{"compound": "alpha-sodium aluminum dioxide", "space_group": "No. 166", "method": "PBE0", "volume per atom [Å³ per atom]": 9}
{"compound": "Na₂YCuSe₃", "space_group": "No. 194", "method": "hybrid DFT (HSE06)", "ΔE_f [eV atom⁻¹]": -1.4}
{"compound": "AcPtBi", "space_group": "F-43m", "method": "r²SCAN+rVV10", "volume per atom [Å³ per atom]": 30}
{"compound": "Mn₂CoNiGe₂", "space_group": "No. 26", "method": "DFT (r2SCAN)", "net magnetic moment μ [μB per atom]": 1.4}
{"compound": "Ni₆Cd₂CN", "space_group": "No. 123", "method": "DFT (r2SCAN)", "volume per atom [Å³ per atom]": 11}
{"compound": "MnPtO3", "space_group": "R3c", "method": "DFT (r2SCAN)", "volume per atom [Å³ per atom]": 11}
{"compound": "La2AlCrO6", "space_group": "Fm-3m", "method": "DFT (r2SCAN)", "net magnetic moment μ [μB per atom]": 0.0}
{"compound": "K₂CuCl₃F", "space_group": "No. 38", "method": "r²SCAN+rVV10", "max. atomic moment [Bohr magnetons]": 0.59, "magnetic polarization J [T]": 0.00, "ferromagnetic stabilization energy relative to the lowest competing magnetic order [meV per magnetic atom]": -10}
{"compound": "LiVCl3", "space_group": "P-31m", "method": "r²SCAN+U", "ΔE_f [eV atom⁻¹]": -1.8}
{"compound": "Ba₂AgO₂Cl", "space_group": "No. 187", "method": "DD-r²SCANH with spin-orbit coupling", "calculated bandgap energy [eV]": 5.0}
{"compound": "Cs₄KF₅", "space_group": "No. 166", "method": "DFT (PBEsol)", "PBEsol (∂P/∂T)_V at 300 K [MPa/K]": 3.13}
{"compound": "Sr₃Ir₄Zn₈", "space_group": "No. 139", "method": "r²SCAN+rVV10", "K_0 [GPa]": 83}
{"compound": "Zr₃Pt₂", "space_group": "No. 136", "method": "DFT (r2SCAN)", "mass per unit volume [g/cm³]": 11.15, "energy relative to the most stable decomposition products [meV atom⁻¹]": 44, "cohesive energy E_c [eV atom⁻¹]": 6.62, "density of states at the Fermi level [per eV per atom]": 1.11}
{"compound": "Cr₃MoS₆", "space_group": "No. 148", "method": "DFT (r2SCAN)", "mass per unit volume [g/cm³]": 4.16, "energy relative to the most stable decomposition products [meV atom⁻¹]": 49, "cohesive energy E_c [eV atom⁻¹]": 4.34}
{"compound": "CoAlBO₄", "space_group": "No. 74", "method": "r²SCAN+U", "ΔE_f [eV atom⁻¹]": -2.3}
{"compound": "L12 FeNi₃", "method": "DFT (r2SCAN)", "FM stabilisation energy with both spin configurations on a common structure [meV per magnetic atom]": 111.6, "change in ferromagnetic stabilization energy per 1% increase in volume [meV per magnetic atom]": 0.35, "(V_↑↑ − V_↑↓)/V_↑↓ [%]": 0.24, "ratio of magnetic moment magnitudes, parallel to antiparallel spin order": 1.45}